Simulation summary

compound  system  functional  remark  result
a shorted capacitor of polar (Pca21) Hf0.5Zr0.5O2 (001) on Ti-ended TiN(111) and under Nb-ended NbN(111)  8 cation planes thick, ordered alloy, rock-salt TiN and rock-salt NbN strained to fit the film, abrupt single-domain model, polarization counted from cubic fluorite, at the top electrode  PBEsol with a finer k-mesh on r2SCAN+rVV10 geometries  the same calculation in r2SCAN+rVV10 missed its lab check; an electrode reconstructed; a band edge may be pinned at the Fermi level; electrons in the film probably pin an interface's barrier; includes any change in the interface's bonding  ΔφBn on switching P from pointing toward the electrode to pointing away from it 0.53 eV
wurtzite Al₀.₆₇Sc₀.₃₃N(0001) thin-film capacitor with its top and bottom Pt(111) electrodes shorted together  8 cation planes thick, ordered alloy with zigzag chains of the rarer cation, fcc Pt strained to fit the film, single domain, with 1/3 F added for each outermost cation at its top interface, at the top electrode  RPBE on r2SCAN+rVV10 geometries  the same calculation in r2SCAN+rVV10 missed its lab check; an interface reacted; includes any change in the interface's bonding  ΔφBn on switching P from pointing toward the electrode to pointing away from it 1.06 eV
a shorted capacitor of wurtzite Zn0.67Mg0.33O (0001) between Al-ended CoAl(001) electrodes  8 cation planes thick, ordered alloy with zigzag chains of the rarer cation, CsCl-type CoAl strained to fit the film, single domain  spin-polarized r2SCAN+rVV10 on geometries relaxed without spin  the same calculation in r2SCAN+rVV10 missed its lab check; an interface reacted; sensitive to the k-mesh; carriers spilled into the film in r2SCAN+rVV10, so barriers and fields reflect a pinned band edge, not the interface; includes any change in the interface's bonding  ΔφBn on switching P from pointing toward the electrode to pointing away from it 0.19 eV
short-circuited TiN(111)/Pca2_1-ZrO₂(001)/TiN(111) heterostructure with each electrode terminated by its Ti plane  10-cation-layer film, NaCl-type TiN coherently strained to it, single domain, atomically abrupt interfaces, cubic fluorite as the polarization reference  PBEsol with a finer k-mesh on r2SCAN+rVV10 geometries  the same calculation in r2SCAN+rVV10 missed its lab check; a band edge is near the Fermi level in r2SCAN+rVV10, so carriers may spill into the film; electrons in the film probably pin an interface's barrier; includes any change in the interface's bonding  ΔφBn on switching P from pointing toward the electrode to pointing away from it 0.56 eV
a shorted capacitor of polar (Pca21) ZrO2 (001) between Mo(110) electrodes  8 cation planes thick, bcc Mo strained to fit the film, abrupt single-domain model, polarization counted from cubic fluorite, with 1/2 O added for each outermost cation at its top interface, at the top electrode  RPBE on r2SCAN+rVV10 geometries  the same calculation in r2SCAN+rVV10 missed its lab check; includes any change in the interface's bonding  ΔφBn on switching P from pointing toward the electrode to pointing away from it -0.12 eV
shorted FeCAP made of (111)-oriented Pca21 Hf₀.₅Zr₀.₅O₂ and Ru(0001) electrodes  6 cation planes thick, ordered alloy, hcp Ru strained to fit the film, abrupt single-domain model, polarization counted from cubic fluorite, with Zr in place of all the outermost cations at its top interface, at the bottom electrode  r2SCAN+rVV10  this method missed its lab check; includes any change in the interface's bonding  ΔφBn on switching P from pointing toward the electrode to pointing away from it -0.19 eV; λ_eff of the electrode/film interface -0.024 Å
shorted FeCAP made of (001)-oriented Pca21 Hf₀.₅Zr₀.₅O₂ and W(110) electrodes  8 cation planes thick, ordered alloy, bcc W strained to fit the film, abrupt single-domain model, polarization counted from cubic fluorite, with V in place of all the outermost cations and 1/2 O added for each outermost cation at its top interface, at the top electrode  r2SCAN+rVV10  this method missed its lab check; sensitive to spin; includes any change in the interface's bonding  ΔφBn on switching P from pointing toward the electrode to pointing away from it -0.49 eV; λ_eff of the electrode/film interface -0.036 Å
shorted FeCAP made of (111)-oriented Pca21 HfO₂ and Ru(0001) electrodes  6 cation planes thick, hcp Ru strained to fit the film, abrupt single-domain model, polarization counted from cubic fluorite, with 1 O removed for each outermost cation at its top interface, at the bottom electrode  r2SCAN+rVV10  this method missed its lab check; includes any change in the interface's bonding  ΔφBn on switching P from pointing toward the electrode to pointing away from it -0.33 eV; λ_eff of the electrode/film interface -0.046 Å
a shorted capacitor of polar (Pca21) Hf0.5Zr0.5O2 (001) between RuAl(110) electrodes  8 cation planes thick, ordered alloy, CsCl-type RuAl strained to fit the film, abrupt single-domain model, polarization counted from cubic fluorite, with 1/2 H added for each outermost cation at its top interface, at the bottom electrode  r2SCAN+rVV10  this method missed its lab check; includes any change in the interface's bonding  ΔφBn on switching P from pointing toward the electrode to pointing away from it -0.06 eV; λ_eff of the electrode/film interface -0.004 Å
a shorted capacitor of polar (Pca21) ZrO2 (111) between Ru(0001) electrodes  6 cation planes thick, hcp Ru strained to fit the film, abrupt single-domain model, polarization counted from cubic fluorite, with 1/2 O removed and 1/2 F added for each outermost cation at its top interface, at the top electrode  RPBE on r2SCAN+rVV10 geometries  the same calculation in r2SCAN+rVV10 missed its lab check; includes any change in the interface's bonding  ΔφBn on switching P from pointing toward the electrode to pointing away from it -0.31 eV
a shorted capacitor of polar (Pca21) Hf0.5Zr0.5O2 (001) between Si-ended CoSi2(001) electrodes  12 cation planes thick, ordered alloy, fluorite-type CoSi2 strained to fit the film, abrupt single-domain model, polarization counted from cubic fluorite  PBEsol with a finer k-mesh on r2SCAN+rVV10 geometries  the same calculation in r2SCAN+rVV10 missed its lab check; the electrode is strained by up to 5.1%; includes any change in the interface's bonding  ΔφBn on switching P from pointing toward the electrode to pointing away from it -0.04 eV
wurtzite Al₀.₆₇Sc₀.₃₃N(0001) thin-film capacitor with its top and bottom Mo(110) electrodes shorted together  8 cation planes thick, ordered alloy with zigzag chains of the rarer cation, bcc Mo strained to fit the film, single domain, with Ga in place of all the outermost cations at its top interface, at the top electrode  PBEsol with a finer k-mesh on r2SCAN+rVV10 geometries  the same calculation in r2SCAN+rVV10 missed its lab check; an interface reacted; includes any change in the interface's bonding  ΔφBn on switching P from pointing toward the electrode to pointing away from it -1.25 eV
(001)-oriented ferroelectric PbZr₀.₅Ti₀.₅O₃ film (P4mm) sandwiched between short-circuited TiN(001) electrodes  17 cation planes thick, ending in PbO, ordered alloy, rock-salt TiN strained to fit the film, abrupt single-domain model  RPBE on r2SCAN+rVV10 geometries  the same calculation in r2SCAN+rVV10 missed its lab check; the electrode is strained by up to 5.5%; sensitive to spin; a band edge is near the Fermi level in r2SCAN+rVV10, so carriers may spill into the film; electrons in the film probably pin an interface's barrier; includes any change in the interface's bonding  ΔφBn on switching P from pointing toward the electrode to pointing away from it -0.43 eV
short-circuited ZrB₂(0001)/Pca2_1-Hf₀.₅Zr₀.₅O₂(001)/ZrB₂(0001) heterostructure with each electrode terminated by its Zr plane  film thickness 8 cation planes, chemically ordered alloy, AlB₂-structured ZrB₂ strained in-plane to match the film, atomically sharp interfaces, single-domain state, P measured from cubic fluorite  r2SCAN+rVV10  this method missed its lab check; includes any change in the interface's bonding  ΔφBn on switching P from pointing toward the electrode to pointing away from it 0.71 eV; λ_eff of the electrode/film interface 0.067 Å
a shorted capacitor of wurtzite AlN (0001) between HfN(110) electrodes  8 cation planes thick, rock-salt HfN strained to fit the film, abrupt single-domain model  PBEsol on r2SCAN+rVV10 geometries  the same calculation in r2SCAN+rVV10 missed its lab check; includes any change in the interface's bonding  ΔφBn on switching P from pointing toward the electrode to pointing away from it 1.00 eV
a shorted capacitor of tetragonal (P4mm) PbTiO3 (001) between Ni-ended NiAl(001) electrodes  16 cation planes thick, ending in TiO2 below and PbO above, CsCl-type NiAl strained to fit the film, abrupt single-domain model, at the bottom electrode  LDA on r2SCAN+rVV10 geometries  the same calculation in r2SCAN+rVV10 missed its lab check; a band edge may be pinned at the Fermi level; carriers spilled into the film in r2SCAN+rVV10, so barriers and fields reflect a pinned band edge, not the interface; includes any change in the interface's bonding  ΔφBn on switching P from pointing toward the electrode to pointing away from it 1.24 eV